DFT results

1. Li2ZnGe (space group No. 216): r2SCAN mean Bader charge (Li) 0.86 e, mean Bader charge (Zn) -0.23 e, mean Bader charge (Ge) -1.49 e